DFT results

vdW-DF-cx gives a neutral Cs vacancy (14-fold site) in Cs2PtP2 (Cmcm) (30-atom cell) (remark: doubtful) a net spin moment of the cell of 0.465 μB and a largest spin moment on one atom of 0.070 μB. r2SCAN gives the point defect P_O in zircon-type lutetium orthovanadate (dopant: P, 4.17%) a net spin moment of the cell of 1 μB and a largest spin moment on one atom of 0.362 μB. MS1 predicts that a neutral H interstitial in I (P2/c) (32-atom cell) has a net spin moment of the cell of 1 μB and a largest spin moment on one atom of 0.228 μB. r2SCAN gives the neutral point defect V_N (site 2 of 5) in Al4GaN5 (Cm) (50-site supercell) a net spin moment of the cell of 1 μB and a largest spin moment on one atom of 0.074 μB. r2SCAN gives the neutral point defect V_P (site 4 of 6) in AlGaIn4P6 (P3m1) (48-site supercell) (remark: doubtful) a net spin moment of the cell of 0.333 μB and a largest spin moment on one atom of 0.052 μB. r²SCAN+rVV10 predicts that O substituting for F (next to 1 V) in Cs2VF4 (I4/mmm) (1 in 20) (remark: not the ground state) has a net spin moment of the cell of 14 μB. PBEsol gives a vanadium-for-U substitution in BaK4O12U3 (Im-3m) (on 1 of 6 sublattice sites) a net spin moment of the cell of 1 μB and a largest spin moment on one atom of 0.150 μB. mBEEF gives the neutral point defect V_Sb (site 2 of 2) in AsGa6P3Sb2 (P3m1) (36-site supercell) (remark: doubtful) a net spin moment of the cell of 0.374 μB and a largest spin moment on one atom of 0.039 μB. PBEsol predicts that neutral vanadium on the Ni site in F7Na2NiV (Imma) (44-site supercell) (remark: not the ground state; doubtful: the moment doesn't fit the electron count, so bands are partly filled on this k-mesh) has a net spin moment of the cell of 16.81 μB and a largest spin moment on one atom of 1.799 μB. BLYP gives the point defect In_W in scheelite-type barium tungstate (I41/a) (on 1 of 8 sublattice sites) a net spin moment of the cell of 3 μB and a largest spin moment on one atom of 0.667 μB. rVV10 gives the point defect Sc_Ti in SSe7Sn3Ti (P3m1) (on 1 of 4 sublattice sites) (remark: doubtful: the moment doesn't fit the electron count, so bands are partly filled on this k-mesh) a net spin moment of the cell of 0.774 μB and a largest spin moment on one atom of 0.072 μB. r²SCAN+rVV10 gives the point defect W_Cr in CrHf2N4Ti (I-4m2) (on 1 of 4 sublattice sites) (remark: doubtful) a net spin moment of the cell of 9.125 μB.